r2SCAN run on non-crystalline InGaZnO4, O atom (bonded to 2 In and 1 Zn; 2.50 Å from the defect) at interstitial H (charge +1; as a hydroxyl; nearest metals Zn at 2.5 Å, Ga at 2.5 Å, In at 2.6 Å, In at 3.4 Å and In at 3.4 Å) (remark: not checked against measurements; a learned potential made the glass; without the cell's charged background, about 0.2 eV higher per unit of positive charge; with the core hole its sign may differ) finished: ΔE_B(O 1s, initial state) with respect to the pristine-film O average = -0.43 eV, defect-induced initial-state shift in the O 1s binding energy of the same atom = 0.19 eV
r2SCAN molecular dynamics run on pristine (100)-oriented Si0.5Ge0.5 surface with p(2×2)-ordered asymmetric dimers, one impact of a neutral 50 eV Ar atom, incident at 75° from the normal, on a line that passes 1.98 Å from Ge at the top and 1.95 Å from Si 0.9 Å below the top, slab at 0 K, depths below the host's highest atom, negative above it (remark: one trajectory, not a mean) finished: E_kin of the slab at 26.3 fs = 0.49 eV, E_kin of the slab at 30.6 fs = 0.58 eV, E_kin of the slab at 50.2 fs = 0.69 eV, E_kin of the slab at 69.2 fs = 0.93 eV, E_kin of the slab at 94.7 fs = 0.67 eV, E_kin of the slab at 116 fs = 0.62 eV